{"formula": "barium cobalt platinum phosphide (BaCoPtP₂)", "sg": "I4̄m2", "xc": "PBEsol", "remark": "without LO-TO splitting", "top zone-centre optical mode [1/cm]": 365}